First-principles data

## bare rutile SnO2(110), ordered monolayer of the thiol C8H18S (R-SH → RS* + H*, R = octyl, H* on a surface anion), surface density 3.11 molecules per nm², 2 in each cell
optB88-vdW on rev-vdW-DF2 geometries results
remark: not checked against measurements; sensitive to the slab's thickness
average reaction energy per adsorbate (uncoated surface and gas as reference, negative = favourable): -2.71 eV

## zinc-blende GaAs (F-43m), interstitial N, charge 0, spin 1/2, about C2v symmetry, nucleus: As with 4 Ga at 2.47 to 2.56 Å, 3.88 Å from the atom with the most spin, mean of 2 alike
PBEsol on HSE06 geometries results
⁷⁵As NQCC: 9.86 MHz
spin density integrated over the atom's Voronoi cell: 0.012 electrons

## gaseous AlCl2(NMe3)⁻, singlet, anion of: dichloro(trimethylamine)aluminium
ωB97X-D3(BJ) results
ZPE correction: 3.405 eV

## gaseous Mg(OMe), name: methoxomagnesium
binary-encounter-Bethe (BEB) theory on Hartree-Fock orbitals with an ωB97M-V threshold results
remark: not checked against measurements
rate coefficient for ionization by electron impact (Maxwell–Boltzmann distribution, k_BT_e = 2 eV): 8.5e-16 m³/s
rate coefficient for ionization by electron impact (Maxwell–Boltzmann distribution, k_BT_e = 3 eV): 4.2e-15 m³/s
rate coefficient for ionization by electron impact (Maxwell–Boltzmann distribution, k_BT_e = 5 eV): 1.8e-14 m³/s
rate coefficient for ionization by electron impact (Maxwell–Boltzmann distribution, k_BT_e = 10 eV): 6.9e-14 m³/s

## surface reaction CHCHCHCC(a) → CHCHCH(a) + C2(a) over Ni-terminated Ni2Si(100) (δ phase, axes b < a < c)
rev-vdW-DF2 results
remark: not checked against measurements
reaction energy with each species adsorbed separately: 0.35 eV

## reaction CH2OH* → CH2* + OH* on Si/Ti-terminated C54-TiSi2(131) (axes a < b < c)
RPBE//rev-vdW-DF2 results
remark: not checked against measurements
reaction energy with each species adsorbed separately: -1.52 eV

## additional N atom in a-Ta36Si14N50, avg. across cells
DFT (r2SCAN) results
remark: not checked against measurements; the glass itself settled at a site, which makes this unsure; a cell of the glass isn't fully settled; a learned potential made the glass
zero-point correction to the solution energy at the most stable site (from N2 gas): 0.04 eV

## Si, Sn_{Si}–Ga_{Si} complex, charge 0, spin 1/2, about C3v symmetry, nucleus: Sn with 3 Si at 2.53 Å and 1 Ga at 2.66 Å, part of the defect and with the most spin
PBEsol on HSE06 geometries results
remark: probably depends on the cell's size; the isotropic part lacks core polarization
isotropic ¹¹⁹Sn hyperfine coupling constant A_iso: -150 MHz
axial component b of the tin-119 hyperfine tensor (A∥ = A_iso + 2b): -129 MHz

## N dopant at the O site of amorphous Ga-Zn-O with cation ratio Ga:Zn = 5:1, charge +1, as N bonded to an O, with O bonded to Zn at 1.93 Å, Ga at 1.97 Å, and N bonded to Ga at 1.91 Å, Ga at 2.00 Å, Ga at 2.27 Å
DFT (r2SCAN) results
remark: a learned potential made the glass
d(O–N): 1.498 angstrom
largest harmonic vibrational wavenumber with only the defect atoms free to move: 842 1/cm
Bader charge q_Bader of that O: -0.90 e
Bader charge q_Bader of that N: -0.88 e

## antipolar orthorhombic Pbca ZrO2 with a calcium cation fraction of 3.12% and a compensating oxygen-vacancy concentration of 1.56% of O sites, polar-phase (111) in-plane lattice, ε∥ = -1%, this phase in its lowest-energy epitaxial orientation, single quasirandom Zr31CaO63 supercell
DFT (PBEsol) results
remark: not checked against measurements
energy relative to the polar orthorhombic Pca2_1 film: -12.5 meV per formula unit

## Si(nPr)Cl3 adsorbed on W(110), with half a layer of O in threefold hollows (2×1), coverage 0.88 per nm², intact
rev-vdW-DF2 results
remark: not checked against measurements; at best metastable, as a reacted form is lower in r2SCAN+rVV10
adsorption energy, defined as E(adsorbate/surface) − E(surface) − E(free adsorbate): -0.65 eV

## Ta(CO)4 adsorbate on Al3Ta(110), Al-terminated
optB88-vdW//rev-vdW-DF2 results
remark: the same calculation in rev-vdW-DF2 missed its lab check
ΔE_form (ref. Ta(s), CH4(g), H2O(g), H2(g)): 5.71 eV